Computed values

PBEsol predicts that FeNiPt2 in No. 47 has a ΔEf of -0.18 eV per atom.